Simulation summary

Task: estimate the PBE result for SrPbZrTiO6 [Pm].
Answer: energy of formation -2.81 eV per atom

Task: estimate the PBE+D3(BJ) result for WMo3S8 [#187].
Answer: energy of formation -1.01 eV per atom

Task: estimate the MACE-MPA-0 (machine-learned potential) result for Ba4Se3S [#221].
Answer: energy of formation -2.05 eV per atom

Q: What does PBE+U give for Gd3MnGaS7 [#173]?
A: The energy of formation is -1.82 eV per atom.

Task: estimate the PBE+U result for V3MnP4O16 [Pm].
Answer: energy of formation -2.62 eV per atom

Task: estimate the PBEsol result for HfTaCSi [#160].
Answer: energy of formation -0.60 eV per atom

Q: What does PBE give for SrCaZr2O6 [#123]?
A: The energy of formation is -3.20 eV per atom.

Task: estimate the r²SCAN result for ReNiP [Pnma] (remark: doubtful: it includes the strain energy of another functional's geometry).
Answer: energy of formation -0.27 eV per atom

Task: estimate the MACE-MPA-0 (machine-learned potential) result for RuPdNiSi6 [#156].
Answer: energy of formation -0.29 eV per atom

Task: estimate the LDA result for Al3PAs2 [#44].
Answer: energy of formation -0.54 eV per atom

Q: What does PBEsol give for GaAlNSb [#25]?
A: The energy of formation is -0.17 eV per atom.

Task: estimate the PBE result for SnGe [#186] (remark: doubtful: it includes the strain energy of another functional's geometry).
Answer: energy of formation 0.05 eV per atom

Q: What does vdW-DF-C09 give for HfZrTi2Si4 [#47] (remark: doubtful: it includes the strain energy of another functional's geometry)?
A: The energy of formation is -0.57 eV per atom.

Task: estimate the LDA result for IrPt2NiSi2 [#166].
Answer: energy of formation -0.15 eV per atom

Q: What does SCAN give for AuAlMo2O8 [#3] (remark: doubtful: it includes the strain energy of another functional's geometry)?
A: The energy of formation is -1.95 eV per atom.

Task: estimate the SevenNet-0 (machine-learned potential) result for Cs2YTa2O8 [#123].
Answer: energy of formation -2.55 eV per atom

Q: What does LDA give for TaW5N6 [#12]?
A: The energy of formation is -0.76 eV per atom.

Q: What does revPBE give for Pb2ZrTiO6 [#123] (remark: doubtful: it includes the strain energy of another functional's geometry)?
A: The energy of formation is -2.17 eV per atom.

Task: estimate the r2SCAN+D4 result for K3SI [#146].
Answer: energy of formation -1.44 eV per atom

Task: estimate the r²SCAN result for Ge9Si7 [Cm].
Answer: energy of formation 0.01 eV per atom

Task: estimate the PBE+U result for Mg24LuEu4 [#217].
Answer: energy of formation -0.03 eV per atom

Task: estimate the WC result for TaZr2C3 [#139] (remark: doubtful: it includes the strain energy of another functional's geometry).
Answer: energy of formation -0.91 eV per atom

Task: estimate the r²SCAN result for Sn2Pb3Si3 [#8].
Answer: energy of formation 0.32 eV per atom

Task: estimate the PET-OMat-S (machine-learned potential) result for Ta2NbCN2 [#46].
Answer: energy of formation -0.89 eV per atom

Task: estimate the LDA result for TiMoAl4 [#13] (remark: doubtful: it includes the strain energy of another functional's geometry).
Answer: energy of formation -0.24 eV per atom

Q: What does RPBE give for ZnO [#136]?
A: The energy of formation is -1.32 eV per atom.
When ZnO (wurtzite, P63mc) is measured, the formation enthalpy is -83.17 kcal/mol.

Q: What does PBEsol give for Ta2V2CN3 [#12]?
A: The energy of formation is -1.07 eV per atom.

Q: What does PBEsol give for SnSi3O8 [#143]?
A: The energy of formation is -2.48 eV per atom.

Task: estimate the PET-OMAD-S (machine-learned potential) result for LaHg3 [Pm-3m].
Answer: energy of formation -0.45 eV per atom

Q: What does SevenNet-0 (machine-learned potential) give for Sn2GeSiO8 [#35]?
A: The energy of formation is -1.85 eV per atom.

Q: What does PBEsol give for InAlSe3 [#194]?
A: The energy of formation is -0.55 eV per atom.

Q: What does rev-vdW-DF2 give for Pb3SnO4 [#74]?
A: The energy of formation is -1.30 eV per atom.